At the DFT-PBEsol level, MnCu3Al6 (P3m1) shows a volume per atom of 14 Å3/atom.
At the HSE12s level, a neutral In vacancy (site 6 of 6) in In3N2P (P3m1, No. 156) (36-atom cell) shows an electronic DOS in a window of about ±0.4 eV centered on the Fermi energy of 0.283 states/eV per atom.
At the DFT-PBEsol level, Sc5SiSeS3 (Cm, No. 8) shows a volume per atom of 18 Å3/atom.
According to WC, a neutral Cl self-interstitial in rubidium scandium indium chloride RbScIn2Cl6 (R3, No. 146) (30-atom cell) (remark: doubtful) has a M_tot per cell of 0.069 μB and a largest single-site spin moment (m_max) of 0.023 μB.
At the hybrid DFT (HSE06) level, ZrRuSb (F-43m) shows an electronic DOS in a window of about ±0.4 eV centered on the Fermi energy of 0.958 states/eV per atom.
At the DFT (r2SCAN) level, HgZn2Se3 (P3m1) shows an a-axis lattice constant of 4.102 Å and a unit-cell edge length c of 20.49 Å.
At the r2SCAN+SOC level, tetragonal strontium tungstate(101) surface (14.8 Å film) shows a CBM depth below vacuum of 1.0 eV.
According to WC, the (101) surface of Ga2Sn2Bi (I4/mmm) (3.8 Å film) has an electronic DOS in a window of about ±0.2 eV centered on the Fermi energy of 0.683 states/eV per atom.